{"compound": "Bi2IBr", "space_group": "C2/m", "method": "r2SCAN+rVV10", "E_form [eV atom⁻¹]": -0.42}
{"compound": "Na2MnF5", "space_group": "P4/m", "method": "r2SCAN+U", "volume [A^3/atom]": 15.4}
{"compound": "eta2-CuAl", "measured": "band gap 0 eV (metallic, no gap)", "method": "GGA-PBE", "calculated bandgap [eV]": 0.00}
{"compound": "Li2SnO3", "space_group": "C2/m", "method": "r2SCAN+rVV10", "volume [A^3/atom]": 9.8}
{"compound": "layered perovskite RbLaTa2O7", "method": "HSE", "volume [A^3/atom]": 15.4}
{"compound": "AgCuZr2S4", "space_group": "C2/m", "method": "r²SCAN", "volume [A^3/atom]": 18.1}
{"compound": "KMnBr3", "space_group": "I4/mcm", "method": "r2SCAN+U+rVV10", "largest site-resolved magnetic moment [μB]": 4.52, "magnetization [T]": 0.00, "energy advantage of parallel spin alignment over the best alternative arrangement [meV per magnetic atom]": -32}
{"compound": "NaMnO2", "space_group": "I41/a", "method": "r²SCAN", "E_form [eV atom⁻¹]": -2.01}
{"compound": "MgOsSi2", "space_group": "Cmcm", "method": "r²SCAN", "volumetric mass density [g/cm^3]": 7.65, "ΔE vs. competing phases [meV/atom]": 53, "E_coh per atom [eV atom⁻¹]": 5.12, "electronic density of states at the Fermi level N(EF) [per eV per atom]": 0.09}
{"compound": "SnReF6", "space_group": "R-3", "method": "r²SCAN", "largest site-resolved magnetic moment [μB]": 1.47, "magnetization [T]": 0.00, "energy advantage of parallel spin alignment over the best alternative arrangement [meV per magnetic atom]": -1}
{"compound": "Ra7Ba2Bi2S6", "space_group": "Imm2", "method": "r2SCAN+rVV10", "volumetric mass density [g/cm^3]": 5.82, "ΔE vs. competing phases [meV/atom]": 120, "E_coh per atom [eV atom⁻¹]": 4.18, "electronic density of states at the Fermi level N(EF) [per eV per atom]": 0.04}
{"compound": "CsCdI3", "space_group": "Fmmm", "method": "HSE", "calculated bandgap [eV]": 4.38}
{"compound": "BiAl(BO3)2", "space_group": "R-3", "method": "r²SCAN", "volumetric mass density [g/cm^3]": 5.76, "ΔE vs. competing phases [meV/atom]": 3, "E_coh per atom [eV atom⁻¹]": 6.01}
{"compound": "Os2ZrSn", "space_group": "Fm-3m", "method": "r²SCAN", "volume [A^3/atom]": 16.9}
{"compound": "Mn2O3", "space_group": "Im-3", "method": "r²SCAN", "ΔE vs. competing phases [meV/atom]": 61, "electronic density of states at the Fermi level N(EF) [per eV per atom]": 0.13}
{"compound": "KAgF2", "space_group": "I41/amd", "method": "r2SCAN+rVV10", "E_form [eV atom⁻¹]": -2.04}
{"compound": "leningradite (PbCu3V2O8Cl2)", "measured": "density 4.97 g/cm³ (leningradite, single crystal, calculated from X-ray cell)", "method": "r²SCAN", "volumetric mass density [g/cm^3]": 5.03, "ΔE vs. competing phases [meV/atom]": -3, "E_coh per atom [eV atom⁻¹]": 4.73}
{"compound": "Co2Be3Si", "space_group": "C2", "method": "r²SCAN", "volume [A^3/atom]": 9.0}
{"compound": "MnO(SO4)", "space_group": "C2/c", "method": "GGA-PBE", "largest site-resolved magnetic moment [μB]": 1.97, "magnetization [T]": 0.00, "energy advantage of parallel spin alignment over the best alternative arrangement [meV per magnetic atom]": -99}
{"compound": "Li4FeH6", "space_group": "Im-3m", "method": "r²SCAN", "net spin moment [μB/atom]": 0.00}
{"compound": "Zn2SeS", "space_group": "P-4m2", "method": "HSE", "calculated direct band gap [eV]": 2.81}
{"compound": "Si(CN2)2", "space_group": "P-4n2", "method": "GGA-PBE", "volumetric mass density [g/cm^3]": 1.27, "E_coh per atom [eV atom⁻¹]": 6.08}
{"compound": "Li2TiVO4", "space_group": "P4122", "system": "no spin", "method": "r2SCAN+U", "volumetric mass density [g/cm^3]": 4.27, "electronic density of states at the Fermi level N(EF) [per eV per atom]": 0.157}
{"compound": "BaRhPdAs2", "space_group": "I-4m2", "method": "r²SCAN", "net spin moment [μB/atom]": 0.00}